First-principles data

Within r2SCAN+rVV10, the band of the twist of SiH2 bonded to Cl and Si (one mode per cell) at the reacting site after the step SiH3Cl(g) → SiH2Cl* + H* (at the two atoms of one dimer (bare Si and bare Si)) on clean Si(001)-2×1 (2.4 nm² cell) (remark: not checked against measurements; this method's intensities are noisy on Si and Ge, and weak ones by twofold or more; the product may have lower forms) is found to have a surface-normal component of the infrared intensity per cell of 0.0 km/mol.